DFT results

crystal & system & theory & remark & result \\
\hline
rock salt Zn0.67Mg0.33O with Al on 12.5% of the cation sites and compensating vacancies on 6.25% of the cation sites & stress-free, one quasi-random Zn23Mg16Al6O48 cell & r²SCAN+rVV10 & not checked against measurements & lattice constant a 4.197 Å \\
HfO$_2$:(Y,H) in the polar Pca2₁ phase, 3.12% cation-site Y and 1.56% anion-site H & stress-free, one quasi-random Hf31YO63H cell & PBEsol & not checked against measurements & lattice constant a 5.232 Å; lattice constant b 5.025 Å; lattice constant c 5.052 Å \\
polar orthorhombic (Pca21) Hf0.5Zr0.5O2 with Y on 12.5% of the cation sites and F on 6.25% of the anion sites & stress-free, one quasi-random Hf14Zr14Y4O60F4 cell & PBEsol & not checked against measurements & lattice constant a 5.276 Å; lattice constant b 5.076 Å; lattice constant c 5.108 Å \\
anatase TiO2 with 1 Gd for Ti and 1 Ta for Ti in 16 formula units & lowest arrangement found, stress-free, space group P1, the ideal anatase cell's axes a ≤ b & LDA & not checked against measurements & lattice constant a 3.768 Å; lattice constant b 3.775 Å; lattice constant c 9.686 Å; volume per formula unit 34.44 Å³; largest deviation of a cell angle from 90° 0.5 degrees \\